First-principles data

According to r2SCAN+U, HfWO4 [P2_1, #4] (remark: the magnetic order is undecided) has a magnetization M of 0.33 μ_B/atom.